{"compound": "WGeSi", "space_group": "Cmcm", "system": "+1.6% uniaxial strain along [100]", "method": "SCAN", "remark": "doubtful", "density of states within about 0.2 eV of the Fermi level [states/eV per atom]": 0.089}
{"compound": "Zn3TlPAs2", "space_group": "No. 187", "system": "(0001) biaxial strain, ε = -0.5%", "method": "DFT-PBEsol", "density of states within about 0.2 eV of the Fermi level [states/eV per atom]": 0.402, "energy relative to the unstrained cell [meV/atom]": 0.551}
{"compound": "Co3Pd", "space_group": "No. 123", "method": "DFT (LDA)", "density of states within about 0.2 eV of the Fermi level [states/eV per atom]": 1.133, "mean Fermi velocity [10⁵ m/s]": 3.137, "spin polarisation near the Fermi level [%]": -71.41, "largest spin moment on one atom [μB]": 1.761}
{"compound": "NiAl2", "space_group": "No. 12", "system": "(001)-plane biaxial strain: -2.25%, cell clamped out of plane", "method": "DFT-PBE", "density of states within about 0.2 eV of the Fermi level [states/eV per atom]": 0.332}